| Compound | System | Theory | Remark | Result |
|---|---|---|---|---|
| bare Ru(0001) | reaction [C4H9Si]H* + Hf(NMe2)4 → [C4H9Si]Hf(NMe2)3* + HNMe2 (Hf(NMe2)4 = tetrakis(dimethylamido)hafnium) at a full inhibitor layer of butylsilane (bound by SiH3(nBu) → SiC4H10* + H2; 6.3 per nm²), less one molecule per cell,, 1.57 nm² cell, gas at 10 Pa | transition-state theory on optB88-vdW//r2SCAN+rVV10 | not checked against measurements; from a constrained structure, not a true saddle; the reference layer relaxed to a lower form; with estimated vibrations | log10(k/s⁻¹) from the adsorbed state at 250 °C -69.4 |
| amorphous WO3 with 4.1 OH per nm² (a model of tungsten's native oxide), carrying the product of O-H* + Mo(cht)(CO)3 → O-Mo(CO)3(cht·H)* | reaction Mo(CO)3(cht·H)* + H2 → MoH(CO)3* + cht·H2, 1.46 nm² surface unit cell, gas-phase pressure of 10 Pa | transition-state theory on r2SCAN+rVV10 | not checked against measurements; a higher saddle may lie on the way; one patch of a glass that a learned potential made; the precursor's own reaction is doubtful | Arrhenius activation energy of the reaction from the adsorbed state at 250 °C 1.17 eV; log10 of the prefactor of the reaction from the adsorbed state in s⁻¹ at 250 °C 9.9; log10(k/s⁻¹) from the adsorbed state at 250 °C -1.3; log10 of the fraction of impinging molecules that react at 250 °C -13.7 |
| a-HfO<sub>2</sub> with a surface OH coverage of 6.7 per nm² | (cyclopentadienyl)tris(dimethylamido)hafnium adsorbed on a full inhibitor layer of benzotriazole (bound by benzotriazole + OH* → C6H4N3* + H2O; 4.2 per nm²), less one molecule per cell,, 1.19 nm² supercell | transition-state theory on r2SCAN+rVV10 | not checked against measurements; one patch of a glass that a learned potential made; with estimated vibrations | lg(A/s⁻¹) for desorption of the undissociated molecule, T = 250 °C 19.1 |
| bare a-Al<sub>2</sub>O<sub>3</sub> | reaction Ru(dmbd)(CO)3 → Ru(dmbd)(CO)2* + CO (Ru(dmbd)(CO)3 = tricarbonyl(2,3-dimethylbutadiene)ruthenium), 1.11 nm² supercell | r2SCAN+rVV10 | not checked against measurements; one patch of a glass that a learned potential made | reaction energy with the products still adsorbed, referenced to the separated reactants -0.23 eV; overall reaction energy, separated reactants to separated products 0.14 eV |
| clean Mo(110) surface | reaction [C4H9S]* + Ta(NtBu)(NMe2)3 → NMe2* + [C4H9S]Ta(NtBu)(NMe2)2 (Ta(NtBu)(NMe2)3 = (tert-butylimido)tris(dimethylamido)tantalum) at a full inhibitor layer of butanethiol (bound by BuSH → C4H9S* + ½ H2; 5.9 per nm²), 1.54 nm² supercell | optB88-vdW//r2SCAN+rVV10 | not checked against measurements; a surface atom is drawn up, over an unknown barrier; an inhibitor lifts off the surface, over an unknown barrier; from a constrained structure, not a true saddle | transition-state energy referenced to the reactants at infinite separation 7.79 eV; activation barrier from the adsorbed state 8.64 eV |
| bare (100) face of TiN | MoOCl4 adsorbed on a full inhibitor layer of 3-hexyne (bound by hexyne → C6H9* + ½ H2; 2.8 per nm²), less one molecule per cell,, 1.78 nm² surface unit cell, gas-phase pressure of 10 Pa | transition-state theory on rev-vdW-DF2//r2SCAN+rVV10 | not checked against measurements; its electronic state is in doubt; with estimated vibrations | base-10 logarithm of the equilibrium fractional coverage of the intact adsorbate at 400 °C, without reactions 0.0 |
| a-SiO<sub>2</sub> with a surface OH coverage of 4.1 per nm² | reaction AlHMe2 → AlC2H6* + H* (AlHMe2 = hydridodimethylaluminium) at a full inhibitor layer of (dimethylamino)trimethylsilane (bound by SiMe3(NMe2) + H* → SiC3H9* + C2H7N; 2.8 per nm²), less one molecule per cell,, 1.45 nm² supercell | r2SCAN+rVV10 | not checked against measurements; one patch of a glass that a learned potential made; the slab has a lower form | transition-state energy referenced to the reactants at infinite separation -0.20 eV; activation barrier from the adsorbed state 0.78 eV; ΔE<sub>TS</sub> = E<sub>TS</sub>(with inhibitor) − E<sub>TS</sub>(without inhibitor), best site on each surface -0.02 eV; reaction energy with the products still adsorbed, referenced to the separated reactants -1.38 eV |
| clean W(110) surface | reaction C3H7Si* → C3H7* + Si* at a full inhibitor layer of trichloro(propyl)silane (bound by Si(nPr)Cl3 → SiC3H7* + 3 Cl*; 1.3 per nm²), 1.48 nm² supercell | transition-state theory on r2SCAN+rVV10 | this method missed its lab check on layers' densities and losses; the product can fall back, so it assumes a further step that takes 1 s; the products may lie far above their lowest places; with estimated vibrations | log10 of the net turnover frequency in s⁻¹ at 150 °C, neglecting competing reactions -14.6; log10 of the net turnover frequency in s⁻¹ at 250 °C, neglecting competing reactions -11.8; log10 of the net turnover frequency in s⁻¹ at 350 °C, neglecting competing reactions -10.0; log10 of the net turnover frequency in s⁻¹ at 450 °C, neglecting competing reactions -8.6 |
| wurtzite CoO(0001) with 5.7 bridging OH per nm² (a model of cobalt's native oxide) | reaction Ru(tmm)(CO)3 → Ru(tmm)(CO)2* + CO (Ru(tmm)(CO)3 = tricarbonyl(trimethylenemethane)ruthenium) at a full inhibitor layer of butanethiol (bound by BuSH + OH* → C4H9S* + H2O; 5.7 per nm²), less one molecule per cell,, 1.40 nm² cell | HSE06-D3(BJ)//r2SCAN+rVV10 | not checked against measurements; other bonds change too | reaction energy with the products still adsorbed, referenced to the separated reactants 2.01 eV; overall reaction energy, separated reactants to separated products 1.76 eV |
| clean Cu(111) surface | reaction Ru(EtCp)2 → C14H17Ru* + H* (by C-H scission; Ru(EtCp)2 = bis(ethylcyclopentadienyl)ruthenium) at a full inhibitor layer of 1-hexene (bound by BuCHCH2 → C6H11* + ½ H2; 2.7 per nm²), 1.48 nm² supercell | rev-vdW-DF2//r2SCAN+rVV10 | not checked against measurements; an unconfirmed saddle | transition-state energy referenced to the reactants at infinite separation 0.91 eV; activation barrier from the adsorbed state 1.68 eV; ΔE<sub>TS</sub> = E<sub>TS</sub>(with inhibitor) − E<sub>TS</sub>(without inhibitor), best site on each surface 0.57 eV |
| bare Cu(111) versus aminated monoclinic HfO2(001), with 3.8 bridging NH2 and 3.8 bridging OH per nm² | initial uptake of HfCl4 with no inhibitor, precursor pressure of 10 Pa | transition-state theory on optB88-vdW//r2SCAN+rVV10 (no better than guessing on published processes) | r2SCAN+rVV10 missed its lab check on sticking probabilities; first steps on ideal surfaces, not a film's selectivity; the limits are for a further step that takes 1 s or no time; the slab has a lower form; this approach missed its lab check on selectivity; uptake on nitrided HfO2 may be too high | lower limit of log10 of the uptake rate on Cu(111) over that on nitrided HfO2 (150 °C) -8.1; lower limit of log10 of the uptake rate on Cu(111) over that on nitrided HfO2 (250 °C) -9.6; lower limit of log10 of the uptake rate on Cu(111) over that on nitrided HfO2 (350 °C) -10.6; upper limit of log10 of the uptake rate on Cu(111) over that on nitrided HfO2 (150 °C) 0.0; upper limit of log10 of the uptake rate on Cu(111) over that on nitrided HfO2 (250 °C) 0.0; upper limit of log10 of the uptake rate on Cu(111) over that on nitrided HfO2 (350 °C) 0.0 |
| bare TaN(100), cubic phase, distorted | reaction [C4H12NSi]* + Ta(NMe2)5 → NMe2* + [C4H12NSi]Ta(NMe2)4* (Ta(NMe2)5 = pentakis(dimethylamido)tantalum) at a full inhibitor layer of bis(dimethylamino)dimethylsilane (bound by SiMe2(NMe2)2 → SiC4H12N* + C2H6N*; 1.3 per nm²), 1.54 nm² supercell | r2SCAN+rVV10 | not checked against measurements; from a constrained structure, not a true saddle; its electronic state is in doubt; the ideal slab's distortion is peculiar to this cell | transition-state energy referenced to the reactants at infinite separation 4.65 eV; activation barrier from the adsorbed state 5.54 eV |
| hydroxylated monoclinic ZrO2(-111), with 4.5 bridging OH per nm², carrying the product of O-H* + Mo(MeCp)(CO)2(NO) → O-Mo(CO)2(NO)* + MeCpH | H2 adsorbed, 1.33 nm² supercell | r2SCAN+rVV10 | not checked against measurements; the reference surface relaxed to a lower form | E<sub>ads</sub> of the molecule (negative = bound) -0.07 eV |
| disordered RuO2 layer on Ru(0001), with 3.8 OH per nm² (a model of ruthenium's native oxide) | reaction Hf(NMe2)4 → C8H23HfN4* + H* (by C-H scission; Hf(NMe2)4 = tetrakis(dimethylamido)hafnium) at a full inhibitor layer of bis(dimethylamino)dimethylsilane (bound by SiMe2(NMe2)2 + H* → SiC4H12N* + C2H7N; 1.9 per nm²), 1.57 nm² cell, gas at 10 Pa | transition-state theory on rev-vdW-DF2//r2SCAN+rVV10 | not checked against measurements; its electronic state is in doubt; one patch of a glass that a learned potential made; with estimated vibrations | log10(k/s⁻¹) from the adsorbed state at 250 °C 3.8 |
| bare Co(0001) | reaction Ru(acac)2(CO)2 → C12H13O6Ru* + H* (by C-H scission; Ru(acac)2(CO)2 = bis(acetylacetonato)dicarbonylruthenium), 1.47 nm² cell | RPBE//r2SCAN+rVV10 | r2SCAN+rVV10 missed its lab check on barriers; a higher saddle may lie on the way; an unconfirmed saddle | transition-state energy referenced to the reactants at infinite separation 2.78 eV |
| Cu2O(100) with 5.6 bridging OH per nm² (a model of copper's native oxide), carrying the product of Ru(C6H6)(chd) → C12H13Ru* + H* (by C-H scission, and then H2O leaves to the gas, taking the surface's OH with it) | reaction Ru(chd)(C6H5)* + H2 → RuH(C6H5)(chd·H)*, 1.43 nm² supercell | rev-vdW-DF2//r2SCAN+rVV10 | not checked against measurements; the precursor's own reaction is doubtful | ΔE, separated reactants → adsorbed products, annealed surface -0.28 eV |
| a-Si<sub>3</sub>N<sub>4</sub> slab terminated by NH<sub>2</sub> (4.3 nm⁻²) and NH (4.3 nm⁻²) | reaction N-H* + MoCp2H2 → N-MoH2(C5H5)* + CpH (MoCp2H2 = bis(cyclopentadienyl)dihydridomolybdenum) at a full inhibitor layer of acetic acid (bound by AcOH + NH2* → C2H3O2* + NH3; 4.3 per nm²), less one molecule per cell,, 1.16 nm² surface unit cell, gas-phase pressure of 10 Pa | transition-state theory on rev-vdW-DF2//r2SCAN+rVV10 | not checked against measurements; its edge-sharing tetrahedra may be unusually reactive; one patch of a glass that a learned potential made; the slab has a lower form; with estimated vibrations | log10(k/s⁻¹) from the adsorbed state at 250 °C -20.8 |
| clean Pt(111) surface | reaction MoO2(acac)2 → C10H13MoO6* + H* (by C-H scission; MoO2(acac)2 = bis(acetylacetonato)dioxomolybdenum), 1.67 nm² supercell | r2SCAN+rVV10 | this method missed its lab check on barriers; its electronic state is in doubt | activation barrier from the adsorbed state 0.92 eV; transition-state energy referenced to the reactants at infinite separation -1.71 eV |
| clean CoSi<sub>2</sub>(111) terminated by a Si-Co-Si trilayer | reaction MoCl5 → MoCl4* + Cl* at a full inhibitor layer of (dimethylamino)trimethylsilane (bound by SiMe3(NMe2) → SiC5H14N* + H*; 2.7 per nm²), 1.10 nm² supercell | r2SCAN+rVV10 | includes a rearrangement of the surface; other bonds change too; the inhibitors move aside, over an unknown barrier | atoms-in-molecules (AIM) charge of the reacting Mo atom at the transition state 1.70 e; atoms-in-molecules (AIM) charge of the reacting Cl atom at the transition state -0.73 e |
| hydroxylated hexagonal La<sub>2</sub>O<sub>3</sub>(0001) (10.0 OH/nm²) | reaction Ru(tmm)(CO)3 → RuC7H6O3* (in which the surface's O-H bond parts; Ru(tmm)(CO)3 = tricarbonyl(trimethylenemethane)ruthenium) at a full inhibitor layer of butanethiol (bound by BuSH + OH* → C4H9S* + H2O; 5.8 per nm²), less one molecule per cell,, 1.20 nm² supercell | r2SCAN+rVV10 | not checked against measurements; a higher saddle may lie on the way; an unconfirmed saddle; the slab has a lower form; the surface has many forms, and lower ones may exist | transition-state energy referenced to the reactants at infinite separation 1.70 eV; activation barrier from the adsorbed state 2.33 eV; ΔE<sub>TS</sub> = E<sub>TS</sub>(with inhibitor) − E<sub>TS</sub>(without inhibitor), best site on each surface 1.88 eV |
| amorphous Ta<sub>2</sub>O<sub>5</sub> (4.7 OH per nm²) that has undergone O-H* + MoOCl<sub>4</sub> → O-MoOCl<sub>3</sub>* + HCl | H2 adsorbed, 1.27 nm² supercell | ωB97M-V//r2SCAN+rVV10 | not checked against measurements; one patch of a glass that a learned potential made; the precursor's own reaction is doubtful; the slab has a lower form | E<sub>ads</sub> of the molecule (negative = bound) -0.09 eV |